DFT results

Sr3Pd2Ag9 [#71]
functional: r2SCAN
Im ε_inter at ħω = 0.5 eV: 47
Im ε_inter at ħω = 0.75 eV: 37
Im ε_inter at ħω = 1 eV: 33
Im ε_inter at ħω = 1.25 eV: 20
Im ε_inter at ħω = 1.5 eV: 12
Im ε_inter at ħω = 2 eV: 7.2

Pd5AuP [#123]
functional: r2SCAN
Im ε_inter at ħω = 0.5 eV: 36
Im ε_inter at ħω = 0.75 eV: 63
Im ε_inter at ħω = 1 eV: 64
Im ε_inter at ħω = 1.25 eV: 32
Im ε_inter at ħω = 1.5 eV: 22
Im ε_inter at ħω = 2 eV: 17

MgZn [#221]
functional: r2SCAN
Im ε_inter at ħω = 3 eV: 7.0
Im ε_inter at ħω = 5 eV: 1.3

CaZn5Al7 [Imm2]
functional: r2SCAN
Im ε_inter at ħω = 0.5 eV: 211
Im ε_inter at ħω = 0.75 eV: 125
Im ε_inter at ħω = 1 eV: 83
Im ε_inter at ħω = 1.25 eV: 59
Im ε_inter at ħω = 1.5 eV: 45
Im ε_inter at ħω = 2 eV: 26

LaAu9Bi2 [#166]
functional: r2SCAN
Im ε_inter at ħω = 3 eV: 16
Im ε_inter at ħω = 5 eV: 6.5

Mg6AlSn [#123]
functional: r2SCAN
Im ε_inter at ħω = 3 eV: 8.8
Im ε_inter at ħω = 5 eV: 1.4

Pd4AuZn5 [#123]
functional: r2SCAN
Im ε_inter at ħω = 0.5 eV: 70
Im ε_inter at ħω = 0.75 eV: 31
Im ε_inter at ħω = 1 eV: 19
Im ε_inter at ħω = 1.25 eV: 10
Im ε_inter at ħω = 1.5 eV: 7.5
Im ε_inter at ħω = 2 eV: 6.8

Pt2MnSi [Cmcm]
functional: r2SCAN
Im ε_inter at ħω = 0.5 eV: 13
Im ε_inter at ħω = 0.75 eV: 11
Im ε_inter at ħω = 1 eV: 16
Im ε_inter at ħω = 1.25 eV: 17
Im ε_inter at ħω = 1.5 eV: 17
Im ε_inter at ħω = 2 eV: 19